[LDA] LaFeSe3 (Pm-3m), constrained to the LaFeS3 lattice: computed electronic band gap = 0.00 eV
[GFN1-xTB (tight binding)] ordered In0.4Ga0.2Al0.4P (R3m): arithmetic mean of the Voigt and Reuss shear moduli = 31.59 GPa, isotropic Young's modulus in the Voigt–Reuss–Hill (VRH) scheme = 82.30 GPa, single-crystal elastic constant C11 = 116.2 GPa, single-crystal elastic constant C12 = 48.78 GPa, single-crystal elastic constant C13 = 41.67 GPa, single-crystal elastic constant C33 = 129.1 GPa